{"formula": "RbScGeBr6", "sg": "P312", "xc": "TASK", "calculated minimum direct energy gap [eV]": 3.454}
{"formula": "Cs6Li9S2Br13", "sg": "P1", "case": "middle pair", "xc": "MS0", "remark": "doubtful: it includes the strain energy of another functional's geometry", "pair interaction energy (negative = attractive) [eV]": -1.486}
{"formula": "WTiSi3C5", "sg": "P3m1", "case": "neutral C-site vacancy (next to 1 Si and 3 Ti), supercell size: 40 atoms", "xc": "HSE06 hybrid DFT", "N(E) within ~0.4 eV of EF [states/eV per atom]": 0.236}
{"formula": "PbGe2F6", "sg": "C2/m", "xc": "r²SCAN+rVV10", "volume per atom [A^3/atom]": 16}
{"formula": "M-type LuTaO4", "sg": "C2/c", "case": "Re substituting for Lu, 12.5% Re", "xc": "HSE06 hybrid DFT", "remark": "doubtful: the result may have an error that comes from the set-up or the analysis", "maximum local spin moment [μB]": 1.225}
{"formula": "Al2PBi", "sg": "I-42d", "case": "P-site C, on 1 of 8 sublattice sites", "xc": "DFT-LDA", "remark": "doubtful: it includes the strain energy of another functional's geometry", "substitution energy [eV]": 2.0}
{"formula": "Pd2CuAl3", "sg": "P-3m1", "case": "neutral O in an interstitial position, supercell size: 36 atoms", "xc": "r2SCAN meta-GGA", "N(E) within ~0.4 eV of EF [states/eV per atom]": 0.228}
{"formula": "Y4Lu4C3N", "sg": "C2/m", "xc": "HSE06 hybrid DFT", "calculated energy band gap [eV]": 0.0}
{"formula": "PdNiGe", "sg": "P-62m", "xc": "HSE06 hybrid DFT", "remark": "doubtful: it includes the strain energy of another functional's geometry", "heat of formation [eV/atom]": -0.5}
{"formula": "Hf3Ta2S5Se5", "sg": "P3m1", "xc": "r2SCAN meta-GGA", "N(E) within ~0.4 eV of EF [states/eV per atom]": 0.310}
{"formula": "Li3AlCu12", "sg": "Im-3m", "xc": "SevenNet-l3i5 (machine-learned potential)", "bulk modulus B [GPa]": 105}
{"formula": "Ga2Al5As2Sb5", "sg": "R3m", "case": "neutral Al-on-Sb antisite (site 2 of 5), 42-atom cell, from the pure elements", "xc": "DFT (PBEsol)", "remark": "doubtful: it relaxed to a cell whose proportions differ from the given one's by over 8%", "defect formation enthalpy ΔHf [eV]": 2.4}
{"formula": "delafossite silver indium oxide", "case": "Ag-site Cr, 7.69% Cr substitution", "xc": "SOGGA", "remark": "doubtful: the moment doesn't fit the electron count, so bands are partly filled on this k-mesh", "M_tot per cell [μB]": 4.749, "maximum local spin moment [μB]": 3.792}
{"formula": "CaRhZn", "sg": "Pnma", "case": "(010) surface, 6.6 Å film", "xc": "DFT (PBEsol)", "workfunction [eV]": 3.4}
{"formula": "Sc2RhGa8", "sg": "P4/mmm", "case": "neutral Sc-site vacancy, supercell size: 33 atoms", "xc": "HSE06 hybrid DFT", "N(E) within ~0.4 eV of EF [states/eV per atom]": 0.291}
{"formula": "(11-20) Ba4Zn2In surface", "sg": "R-3m", "case": "film thickness 8.6 Å", "xc": "r²SCAN+SOC", "calculated energy band gap [eV]": 0.0}
{"formula": "zircon-type hafnium silicate", "experiment": "HfSiO4 (amorphous): band gap = 6.0 eV", "xc": "TASK", "calculated widest band gap in the vicinity of the Fermi level [eV]": 6.938, "calculated energy gap between occupied and unoccupied states [eV]": 6.938}
{"formula": "ZrPdIn5", "sg": "P4/mmm", "case": "neutral In self-interstitial, supercell size: 28 atoms", "xc": "HSE12s", "N(E) within ~0.4 eV of EF [states/eV per atom]": 0.424}
{"formula": "SrSeO4", "sg": "P21/c", "case": "(001) surface, 6.9 Å film", "xc": "HSE06 hybrid DFT", "calculated energy band gap [eV]": 5.9}
{"formula": "aluminum vanadate (AlVO4)", "sg": "F-43m", "xc": "MACE-MPA-0 (machine-learned potential)", "bulk modulus B [GPa]": 94}
{"formula": "Au2Cu", "sg": "I4/mmm", "xc": "DFT (PBEsol)", "N(E) within ~0.4 eV of EF [states/eV per atom]": 0.284}
{"formula": "MgZnTe2", "sg": "I-42d", "case": "(110) surface, 6.7 Å film", "xc": "HSE06 hybrid DFT", "calculated energy band gap [eV]": 2.8}
{"formula": "Sc4LiAg3Se8", "sg": "I-4", "xc": "DFT (PBEsol)", "electron effective mass m* [m₀]": 0.89}
{"formula": "Ti2Se3", "sg": "R-3c", "case": "(10-11) surface, 10.3 Å film", "xc": "optPBE-vdW", "N(E) within ~0.2 eV of EF [states/eV per atom]": 0.657}
{"formula": "Cu3Au-type PdCu3", "case": "Pd-site Mo, on 1 of 8 sublattice sites", "xc": "MS-B86bl", "remark": "doubtful: it includes the strain energy of another functional's geometry", "substitution energy [eV]": 2.2}
{"formula": "NbCoTe2", "sg": "P3m1", "case": "neutral Nb-on-Te antisite defect (4-fold site), supercell size: 36 atoms", "xc": "rVV10", "M_tot per cell [μB]": 1, "maximum local spin moment [μB]": 0.408}
{"formula": "Hf3NbC2Si2", "sg": "P3m1", "case": "neutral Nb-on-Hf antisite defect (site 1 of 3), 32-atom supercell, elemental reference states", "xc": "HSE06 hybrid DFT", "remark": "doubtful: it includes the strain energy of another functional's geometry", "defect formation enthalpy ΔHf [eV]": 0.3}
{"formula": "LaNi2Al3", "sg": "P6/mmm", "case": "La-site Sr, on 1 of 9 sublattice sites", "xc": "PET-OMat-S (machine-learned potential)", "substitution energy [eV]": 1.3}
{"formula": "(010) HfCrSi surface", "sg": "Pnma", "case": "film thickness 5.1 Å", "xc": "r²SCAN+rVV10", "remark": "doubtful: the run may have ended in a false, metastable or unconverged electronic or spin state", "magnetic moment per atom [μB/atom]": 0.9}
{"formula": "Ta12Ag2Ir13", "sg": "C2", "case": "far pair", "xc": "PET-OMAD-S (machine-learned potential)", "remark": "doubtful: the cells may differ in a second way, such as a distortion that only some of them made, so their differences needn't come from the stated change", "pair interaction energy (negative = attractive) [eV]": 0.036}
{"formula": "chalcopyrite CuBSe2", "sg": "I-42d", "case": "S substituting for Se, 1 in 16", "xc": "PET-OMat-S (machine-learned potential)", "substitution energy [eV]": -0.4}
{"formula": "LaScCu4", "sg": "Cmmm", "case": "Cu-site Co, on 1 of 16 sublattice sites", "xc": "r2SCAN meta-GGA", "N(E) within ~0.4 eV of EF [states/eV per atom]": 0.653}